DFT results

crystal & symmetry & case & theory & remark & result & observed \\
\hline
orthorhombic Sr$_{4}$TiCoO$_{8}$ & Cmmm, #65 & - & ωB97X & - & theoretical largest gap near E$_{F}$ 7.160 eV; theoretical gap between the highest occupied and lowest unoccupied levels 7.160 eV; largest atomic spin magnetic moment 0.987 μB & - \\
In3Al4As7 & Cm & - & AM05 & - & theoretical largest gap near E$_{F}$ 0.655 eV; theoretical gap between the highest occupied and lowest unoccupied levels 0.655 eV & - \\
triclinic Pb$_{5}$SnSSe$_{5}$ & P1, #1 & neutral $\mathrm{S_{Se}}$ center (site 3 of 5), periodic cell with 36 atoms & GW (G₀W₀@r2SCAN) & - & theoretical largest gap near E$_{F}$ 0.524 eV; theoretical gap between the highest occupied and lowest unoccupied levels 0.524 eV & - \\
trirutile Ta$_{2}$VO$_{6}$ & - & - & LDA & not the ground state; doubtful: the moment doesn't fit the electron count, so bands are partly filled on this k-mesh & theoretical largest gap near E$_{F}$ 2.076 eV; theoretical gap between the highest occupied and lowest unoccupied levels 0.000 eV & - \\
monoclinic calcium metavanadate (CaV$_{2}$O$_{6}$) & C2/m, #12 & $\mathrm{Ta_{V}}$ center, 1 in every 6 substituted & MGGAC & - & theoretical largest gap near E$_{F}$ 3.270 eV; theoretical gap between the highest occupied and lowest unoccupied levels 3.270 eV & - \\
trigonal lithium hexafluorohafnate (Li$_{2}$HfF$_{6}$) & P$\bar{3}$1m, #162 & neutral $\mathrm{V_{F}}$ center, periodic cell with 27 atoms & GW (G₀W₀@r2SCAN) & - & theoretical largest gap near E$_{F}$ 6.014 eV; theoretical gap between the highest occupied and lowest unoccupied levels 3.675 eV & - \\
triclinic MgTiSiO$_{5}$ & P1, #1 & $\mathrm{Bi_{Mg}}$ center (site 2 of 2), 1 in every 4 substituted & LC-ωPBE & doubtful & theoretical largest gap near E$_{F}$ 6.328 eV & - \\
Mg3Pb3P2TeO14 & P321 & Sb substituting for P, 1 in 4 & ωB97X & - & theoretical largest gap near E$_{F}$ 9.130 eV; theoretical gap between the highest occupied and lowest unoccupied levels 9.130 eV & undoped Mg3Pb3P2TeO14 (trigonal, P321): band gap 4.96 eV \\